First-principles data

Formula & Space group & observed & Functional & Shear modulus μ [GPa] & Tensile modulus [GPa] & Poisson's ratio & ρ [g cm⁻³] & B [GPa] & Universal anisotropy index A^U \\
\hline
orthorhombic Ca$_{7}$IrN$_{6}$ & Ibam, orthorhombic & - & DFT (r2SCAN) & 49.8 & 126 & 0.27 & 4.12 & 89.0 & 0.37 \\
orthorhombic V$_{3}$WMo$_{8}$ & Immm, orthorhombic & - & DFT (r2SCAN) & 111 & 292 & 0.31 & 10.2 & 259 & 0.37 \\
orthorhombic YCo$_{2}$Zn$_{5}$ & Immm, orthorhombic & - & DFT (r2SCAN) & 38.7 & 102 & 0.31 & 7.04 & 89.2 & 0.38 \\
Ba4Ta2O9 & P63/m & - & DFT (r2SCAN) & 34.7 & 91.4 & 0.32 & 6.59 & 81.1 & 0.09 \\
CsLi2(SH)3 & P21/m & - & DFT (r2SCAN) & 7.2 & 18.5 & 0.28 & 2.31 & 13.4 & 0.57 \\
tetragonal PrMnSi & P4/nmm, tetragonal & - & DFT (r2SCAN) & 51.2 & 124 & 0.21 & 5.78 & 72.2 & 0.31 \\
BaCaMgSb2 & Cmc21, No. 36 & - & r2SCAN+rVV10 & 25.3 & 62.0 & 0.23 & 4.47 & 36.8 & 0.44 \\
monoclinic Hf$_{2}$TiNi$_{4}$As$_{4}$ & Pm, monoclinic & - & DFT (r2SCAN) & 74.6 & 192 & 0.29 & 9.27 & 149 & 0.09 \\
orthorhombic LaY$_{2}$Pd & Pnma, orthorhombic & - & DFT (r2SCAN) & 20.2 & 53.1 & 0.31 & 5.87 & 47.3 & 0.23 \\
monoclinic La$_{3}$Ru$_{2}$Ga$_{4}$ & C2/m, monoclinic & - & DFT (r2SCAN) & 28.7 & 76.8 & 0.34 & 7.44 & 78.4 & 0.80 \\
cubic Ba$_{2}$MgSn & Fm$\bar{3}$m, cubic & - & DFT (r2SCAN) & 15.3 & 37.9 & 0.24 & 4.44 & 23.9 & 1.3 \\
orthorhombic La$_{2}$In$_{3}$Ge$_{3}$ & Pmmm, orthorhombic & - & DFT (r2SCAN) & 31.3 & 80.5 & 0.29 & 7.14 & 63.1 & 0.10 \\
Sc2Al3Si2 & C2/m & - & DFT (r2SCAN) & 78.0 & 187 & 0.20 & 3.18 & 102 & 0.14 \\
monoclinic NH$_{4}$VBP$_{2}$O$_{8}$(OH) & P2$_{1}$/c, monoclinic & density 2.579 g/cm³ (monoclinic, single crystal, calculated from X-ray cell) & r2SCAN+U & 31.4 & 76.8 & 0.22 & 2.57 & 37.2 & 2.5 \\
Sr3CaZn2 & P4mm & - & DFT (r2SCAN) & 14.5 & 35.4 & 0.22 & 3.39 & 21.1 & 0.15 \\
cubic Ba$_{2}$SrFeO$_{6}$ & Fm$\bar{3}$m, cubic & - & r2SCAN+U & 44.0 & 116 & 0.32 & 5.71 & 110 & 1.4 \\